First-principles data

According to a photodiode's simulation (drift-diffusion, with HSE06's gap and AMSET on r²SCAN's bands), CuBO2 [I-42d] (wavelength: 193, thickness: 1200, diameter: 40, bias: 3, gap: HSE06, bands: semilocal) has a photodiode bandwidth of 9.02 GHz, a quantum efficiency at 193 nm of 100 %, a bandwidth-efficiency product of 9.02 GHz and a saturation current density of 796.1 A/cm².

At the a photodiode's simulation (drift-diffusion, with HSE06's gap and carriers and r²SCAN's spectrum) level, BaZn2As2 [Pnma] (wavelength: 850, thickness: 1500, diameter: 30, bias: 3, gap: HSE06, bands: hse06) shows a photodiode bandwidth of 5.81 GHz, a quantum efficiency at 850 nm of 99 %, a bandwidth-efficiency product of 5.74 GHz and a saturation current density of 829.3 A/cm².

According to a photodiode's simulation (drift-diffusion, with HSE06's gap and AMSET on r²SCAN's bands), Zn2GeO4 [P4122] (wavelength: 266, thickness: 1200, diameter: 40, bias: 3, gap: HSE06, bands: semilocal) has a photodiode bandwidth of 12.31 GHz, a quantum efficiency at 266 nm of 97 %, a bandwidth-efficiency product of 11.91 GHz and a saturation current density of 2368.6 A/cm².

According to a photodiode's simulation (drift-diffusion, with HSE06's gap and AMSET on r²SCAN's bands), orthorhombic BaGe2PN5 [P2_12_12_1] has a photodiode bandwidth of 1.67 GHz, a bandwidth-efficiency product of 1.67 GHz, a saturation current density of 154.7 A/cm² and a quantum efficiency at 248 nm of 100 %.